First-principles data

α-cristobalite SiO2(101) with 4.9 single silanols per nm², band of the C-C stretch of CH bonded to two C and Hf (mixed with the rock of CH3 bonded to N; the lower in wavenumber of 2 such; one mode per cell) at the reacting site before the step O-Hf(C5H5)(NMe2)2* → O-HfH(C5H5)(NMe2)* + MeN=CH2 (earlier: HfCp(NMe2)3 binds at O-H and loses NMe2 as HNMe2), 1.6 nm² cell by rev-vdW-DF2 (remark: such values missed their lab check in r2SCAN+rVV10) -> harmonic vibrational wavenumber ν̃ 1124 cm-1